Simulation summary

## tetragonal RuPd (P4/mmm, tetragonal)
PW91 results
remark: doubtful: it includes the strain energy of another functional's geometry
alloy formation energy referenced to the Fm-3m phases of palladium and ruthenium: 204.7 meV/atom